Crystal; Symmetry; System; Theory; Remark; Result
ZnInGaO4; R3m; cerium-on-gallium substitution, ordered approximant, net defect charge +1 e, 1×10²⁶ defects/m³, e-ph scattering omitted; r2SCAN + T-matrix and Boltzmann transport; "this method missed its lab check on dopants that give free carriers; the defect's scattering is probably a little low; the real, disordered material conducts heat much less well"; "avg. phonon-defect scattering rate (ΔIFC only, f = 0.5 THz) 0.013 ns⁻¹; avg. phonon-defect scattering rate (ΔIFC only, f = 1 THz) 0.21 ns⁻¹; avg. phonon-defect scattering rate (ΔIFC only, f = 1.5 THz) 1.3 ns⁻¹; avg. phonon-defect scattering rate (ΔIFC only, f = 2 THz) 11 ns⁻¹; avg. phonon-defect scattering rate (ΔIFC only, f = 3 THz) 63 ns⁻¹; avg. phonon-defect scattering rate (ΔIFC only, f = 4 THz) 49 ns⁻¹"
gaseous WOBr2; -; name: dibromooxotungsten; binary-encounter-Bethe (BEB) theory on G0W0 levels//ωB97X-D3(BJ); "not checked against measurements; a ground state's spin is unsure"; "total ionisation cross section σ_ion for 10 eV electrons 0.123 Å²; total ionisation cross section σ_ion for 12 eV electrons 0.620 Å²; total ionisation cross section σ_ion for 15 eV electrons 2.87 Å²; total ionisation cross section σ_ion for 20 eV electrons 6.56 Å²; total ionisation cross section σ_ion for 30 eV electrons 11.0 Å²; total ionisation cross section σ_ion for 50 eV electrons 14.2 Å²"
bare monoclinic ZrO2(-111); -; C atom (bonded to 2 F and C) of intact adsorbed hexafluorobutadiene, coverage 0.75 per nm²; HSE06 ΔSCF on r2SCAN+rVV10 geometries; "not checked against measurements; at best metastable, as a reacted form is lower"; C 1s binding energy shift relative to C bonded to 2 F and C in gas-phase C4F6 -1.47 eV
HfZrO4; Pc; complex formed by an yttrium-on-hafnium substitution and a tungsten-on-hafnium substitution, chemically ordered alloy, most stable configuration at every charge state; DFT-HSE06; not checked against measurements; "shift of the defect formation energy on -1.5% hydrostatic volume change, q = +1, Fermi level pinned at the valence band maximum 41 meV; shift of the defect formation energy on +1.5% hydrostatic volume change, q = +1, Fermi level pinned at the valence band maximum -64 meV; formation energy at -2% (001) biaxial strain relative to the unstrained crystal, charge state +1, Fermi level at the valence band maximum 74 meV; ΔE^f (q = +1, E_F = E_v, σ ∥ [100], ε = -1%) 43 meV; ΔE^f (q = +1, E_F = E_v, σ ∥ [100], ε = +1%) -55 meV"
Ta2N; P-31m; vacancy-assisted indium migration, substitutional on the Ta site, paired with a Ta vacancy, chemical potentials limited by the elemental phases or spontaneous vacancy formation, competing compounds neglected; optB86b-vdW on r2SCAN geometries; "the same calculation in r2SCAN missed its lab check; diffusion in real samples may be far faster"; "diffusion activation energy at the equilibrium vacancy concentration under Ta-rich conditions 6.08 eV; diffusion activation energy at the equilibrium vacancy concentration under N-rich conditions 4.53 eV"
interstitially incorporated Mg in amorphous W36Si14N50; -; starting positions at the largest voids, after relaxation, mean over sites; PBEsol on r2SCAN geometries; "not checked against measurements; a learned potential made the glass"; solution energy referenced to bulk Mg -1.64 eV
In-Zn-O in the amorphous phase (In:Zn at. ratio 2:1); -; "O atom (bonded to 3 In and 1 Zn; 3.61 Å from the defect) at an O vacancy (charge 0; the missing O was bonded to 3 In; nearest metals In at 1.3 Å, In at 1.7 Å, In at 3.4 Å, Zn at 3.5 Å and In at 3.5 Å)"; LAK on r2SCAN geometries; "such values missed their lab check; a learned potential made the glass; the structure isn't a minimum in HSE06; it may ionize in a larger cell; includes a lasting rearrangement of the glass"; electric quadrupole coupling constant C_Q of the O-17 nucleus -2.27 MHz
SiI2N(CH3)2 adsorbed on Si-terminated Mo5Si3(110); -; -; optB88-vdW//rev-vdW-DF2; "the same calculation in rev-vdW-DF2 missed its lab check; some starts fell apart, so it may be short-lived"; formation energy referenced to gas-phase CH4, NH3, SiH4, HI and H2 -1.76 eV
α-quartz SiO2; P3_221; complex formed by a copper interstitial and a carbon-on-oxygen substitution, total magnetization (μB): 1 for q = -2, 0 for q = -3, metastable minimum for q = -3; DFT-r2SCAN; "one charge is never the lowest (negative U); an unsure charge correction"; "configuration coordinate displacement ΔQ for the -2/-3 transition 5.17 amu^½ Å; largest single-atom relaxation between charge states -2 and -3 0.49 Å"
initially bare ZrN(100) with 2.4 N per nm² removed and 3 F put in place of each; -; A = 0.84 nm² per surface cell; RPBE//r2SCAN+rVV10; -; "Φ 4.66 eV; ΔWF vs. unmodified surface 2.53 eV"
TiSi2O6 glass; -; one Ne atom, at one cell's bottleneck, in a ring of 3 Ti, 4 Si and 7 O atoms, centred 2.22 Å from the nearest atom of the undisturbed glass, closest contact Ne to O 2.40 Å; rev-vdW-DF2 on r2SCAN+rVV10 geometries; "not checked against measurements; a learned potential made the glass"; bottleneck energy of the easiest permeation path through the glass, relative to the permeant in vacuum 0.58 eV
TiAl3; I4/mmm; Sc on Ti's site, rich limits set by the pure elements or spontaneous vacancies, ignoring other compounds; RPBE on r2SCAN geometries; not checked against measurements; "defect formation energy of dissolved Sc, Ti-rich chemical potentials, bulk Sc reference 0.31 eV; defect formation energy of dissolved Sc, Al-rich chemical potentials, bulk Sc reference -1.25 eV"
bare anatase TiO2(101); -; "O atom (bonded to H and C; donating an H bond to O) of intact adsorbed acetic acid, coverage 0.86 per nm²"; HSE06 ΔSCF on r2SCAN+rVV10 geometries; -; "E_B(O 1s) (adsorbate-free surface E_vac = 0, calibrated to one experimental line) 539.04 eV; O 1s BE shift from the substrate signal 3.40 eV"
bare θ-TaN(0001), ending in Ta; -; "surface Ta atom (bonded to H and 3 N; level with the adsorbate-free surface's top heavy atom; one of 2 alike) beside reacted hexafluoroacetylacetone (enol) (split into C5HF6O2 (on Ta) and H (on Ta)), adsorption density 1.12 nm⁻²"; r2SCAN ΔSCF on r2SCAN+rVV10 geometries; "its lab check passed, but had no case like this; the surface is metastable, as it has a lower form; other products may be lower"; "Ta 4f7/2 BE shift from the substrate signal -0.71 eV; Ta 4f7/2 CLS in the initial-state approximation, relative to the substrate peak -0.27 eV; relaxation contribution to the Ta 4f7/2 chemical shift with respect to the substrate peak -0.44 eV"
Ga-Zn-O in the amorphous phase (Ga:Zn at. ratio 1:1); -; "O atom (neighbours Ga at 1.93 Å (which has 4 O), Zn at 2.00 Å (4 O), Zn at 2.04 Å (4 O), Ga at 2.14 Å (4 O); 2.56 Å from the defect) at an O vacancy holding one H (charge +1; as H on metal; the missing O was bonded to 3 Ga; nearest metals Ga at 1.9 Å, Ga at 2.4 Å, Ga at 2.8 Å, Zn at 2.9 Å and Zn at 3.4 Å)"; HSE06 ΔSCF on r2SCAN geometries; "not checked against measurements; a learned potential made the glass; without the cell's charged background, about 0.2 eV higher per unit of positive charge"; O 1s binding energy relative to the average for oxygen in the defect-free film 0.38 eV
bare Ni(111) surface; -; adsorbed product of the step N2H4 → NHNH2* + H* (N2H4 dissociates at a bond to H), adsorption density 1.20 nm⁻²; r2SCAN on r2SCAN+rVV10 geometries; the product may have lower forms; WF after adsorption 3.79 eV
clean (001)-oriented monoclinic HfO2 surface; -; "Si atom (in H5Si2; bonded to 3 H and Si) of reacted Si2H6 (split into H5Si2 (on Hf and O) and H (on Hf)), adsorption density 0.95 nm⁻²"; r2SCAN on r2SCAN+rVV10 geometries; "the surface is metastable, as it has a lower form; other products may be lower"; "Bader charge on Si in the ground state 2.31 e; Bader charge on core-ionised Si, counting the hole's positive charge 0.84 e; number of electrons gained by the adsorbate on core-hole formation from Bader analysis, which overestimates the charge transfer 0.16"
Ga-Zn-O in the amorphous phase (Ga:Zn at. ratio 1:2); -; O atom (bonded to 1 Ga and 2 Zn at 1.81 to 1.93 Å), non-defective cell, melt-quench realization 6; LAK on r2SCAN geometries; "such values missed their lab check; a learned potential made the glass; the sign means little, as η is near 1"; electric quadrupole coupling constant C_Q of the O-17 nucleus 3.98 MHz
reaction Ru(dmbd)(CO)3* → Ru(CH3C(CH2)C(CH2)CH2)(CO)3* + H* on Al-terminated RuAl(100) precovered with 1.2 dmbd per nm²; -; 1.61 nm² cell, dmbd: 2,3-dimethylbutadiene; RPBE//rev-vdW-DF2; "the barrier may be far too high, as the path may not begin at the reactant's lowest pose; it binds differently on the clean surface"; ΔE_TS relative to the clean surface (gas-phase reference for both) 0.96 eV
aqueous WO2(OH)-OWO2OH + F⁻ reaction (W–O cleavage, WO3 cluster model); -; microsolvated by 6 extra waters, 1 mol/L etchant, metal binds the entering ligand first; ωB97M-V/SMD//B3LYP-D4; "this method missed its lab check; includes the metal's uptake of water; the metal may hold too few waters; forms with a further bridge, which can be much lower, were left out"; "E_el(reactant complex) − E_el(separated reactants) -164.4 kJ/mol; electronic energy of transition state 1 (tungsten–fluorine bond formation) referenced to the infinitely separated reactants -135.4 kJ/mol; electronic energy of the intermediate (bond intact, new non-water ligand on the metal) relative to separated reactants -192.7 kJ/mol; TS2 electronic energy (W-O bond breaks, vs. free reactants) -135.7 kJ/mol; electronic energy of the exit-channel complex relative to the separated-reactant asymptote -147.2 kJ/mol"
ZnSe; F-43m; substitutional Fe on the Zn site at a perfect screw dislocation, b = 1/2⟨110⟩, ξ ∥ ⟨110⟩, lowest-energy core among those found, 16.0 Å of line per defect; DFT-r2SCAN; -; "distance between Fe and its closest neighboring atom at the core, charge 0 2.47 Å; Löwdin Q(Fe), core site, charge state 0 1.00 e; Hirshfeld magnetic moment of Fe at the dislocation core in charge state 0 3.50 Bohr magnetons; core-centre distance of the minimum-energy site, charge 0 2.7 Å; excess Voronoi volume of its most stable site in the clean dislocation core, for charge state 0 0.1 %"
homogeneous gas-phase protolytic reaction between Ta(CH3O)3Cl2 and CH3OH producing Ta(CH3O)4Cl and HCl; -; -; ωB97X-D3(BJ); -; "r_Ta–O (new bond in product 1) 1.89 Å; Mayer bond order of the new Ta-O bond in the first product 1.12; Hirshfeld stockholder charge on the first product's tantalum atom 0.82 e; length of the newly formed H–Cl bond in the second product 1.28 Å; Mayer bond order of the new H-Cl bond in the second product 0.99"
4H-SiC; P63mc; B on Si's site next to Mg on Si's site, on the quasi-cubic site of Si and the quasi-cubic site of Si, net spin 1 μB at charge -2 and 0 μB at charge -3, in a metastable form at charge -3; DFT-HSE06; "the pair isn't bound at some charges; such barriers missed their lab check, and real ones can be far lower"; "electron capture barrier E_b (classical, CCD, initial charge state q = -2) 0.18 eV; activation barrier for capture of an electron at charge -2, Marcus model 0.21 eV; Marcus hole-capture barrier, q = -3 1.73 eV"
La2Si2O7 glass; -; over an ensemble of 5 cells of 110 atoms; r2SCAN+rVV10; a learned potential made the glass; density 4.71 g/cm³
silicon-rich amorphous SiN:H containing 13 at.% hydrogen (modeled as Si52N56H16); -; reaction Si-H + NH3 → Si-NH2 + H2 of one molecule with one Si-H bond, lowest-lying among such bonds considered; r2SCAN on r2SCAN+rVV10 geometries; "barely checked against measurements; the glass is a bond-switching model; probably about 0.2 eV too low, to judge by coupled cluster on molecules"; E(TS) − E(free molecule) − E(empty glass) 1.00 eV
NbAs; I4_1md; freestanding 2.95 nm (001) film, asymmetric slab of 20 atomic layers, ordered F adlayer (8.3 atoms/nm²) on the Nb-terminated top surface, 300 K, transport along the lower-conductivity in-plane <100> direction; DFT-r2SCAN; not checked against measurements; "ballistic conductance divided by width (G_b/W) 5.16 G₀/nm; ballistic conductance per unit cross-sectional area 0.136 ×10¹⁵ S/m²; area-normalized ballistic conductance relative to bulk 2.69; (σ/τ)/(σ/τ)_bulk at equal constant τ 1.80"
a single Cr adatom at an A step (with a square microfacet) of Ru(0001); -; -; DFT-PBEsol; "the same calculation in r2SCAN+rVV10 missed its lab check on metal adatoms; functionals disagree on its spin"; E_ad at the lower side of the step edge (isolated-atom reference, negative = stable) -4.607 eV
(Si, Sn)-codoped t-HfO2 (P42/nmc) with dopants on 3.12% and 3.12% of cation sites, respectively; -; stress-free, Hf30SiSnO64 SQS supercell, one configuration; DFT (LDA); "the same calculation in r2SCAN+rVV10 missed its lab check; the tetragonal cell is distorted, and is tetragonal only on average"; relative energy with respect to the ferroelectric Pca2_1 phase 16.1 meV per formula unit
β-Si3N4(0001) with 6.0 NH2 and 6.0 NH per nm²; -; "etch step (*N)SiF3 + SF4(g) → *N(SF3) + SiF4(g) (SF4 breaking the last Si-N back bond; once the site has reacted with 2 HF; the site also has a dative bond), 1.50 nm² cell"; rev-vdW-DF2//r2SCAN+rVV10; "r2SCAN+rVV10 missed its lab check on barriers; a higher saddle may lie on the way; other bonds change too; the reference surface relaxed to a lower form; the saddle covers only a later part of the step"; "activation energy from the adsorbed state 1.69 eV; barrier height relative to the separated reactants 1.10 eV"
layered hexagonal Al0.75Sc0.25N co-doped with 4.17 cat% Zn and 4.17 cat% Zr, held flat; -; stress-free, Al32Sc12Zr2Zn2N48 SQS supercell, one configuration; r2SCAN+rVV10; not checked against measurements; energy difference from the wurtzite phase, E − E_wurtzite 96.5 meV per formula unit
GaMe3 adsorbed on AlN(10-10), with one NH2 on each top Al and one H on each top N; -; coverage 1.08 per nm², intact; HSE06-D3//r2SCAN+rVV10; not checked against measurements; E_ads (negative for stable adsorption) -1.12 eV
GaP; -; niobium-on-gallium substitution, charge +1, spin 1/2, about D2d symmetry, nucleus: P with 3 Ga at 2.39 to 2.41 Å and 1 Nb at 2.42 Å, 2.42 Å from the atom with the most spin, mean of 4 alike; r2SCAN on HSE06 geometries; the isotropic part lacks core polarization; "³¹P Fermi contact hyperfine constant -47.5 MHz; dipolar ³¹P hyperfine coupling T (A∥ = A_iso + 2T) -2.28 MHz"